DFT results

At the rVV10 level, the neutral S$_{i}$ defect in In$_{2}$Ga$_{2}$S$_{3}$Se$_{3}$ in Cm, No. 8 (supercell of 30 atoms) shows a calculated ε(lowest unoccupied) − ε(highest occupied) of 0.000 eV.